DFT results

| Crystal | Symmetry | System | Functional | V displacement from the ideal lattice site [Å] |
|---|---|---|---|---|
| zinc-blende GeSi | F-43m | V on Ge's site, ordered model, charge -1, 2 unpaired electrons | r²SCAN | 0.00 |
| zinc-blende InP | F-43m, no. 216 | vanadium substituting for indium, neutral defect with 2 unpaired electrons | r²SCAN | 0.01 |
| sapphire (Al2O3) | - | vanadium substituting for aluminum, net charge: -1, number of unpaired electrons: 3 | r²SCAN | 0.00 |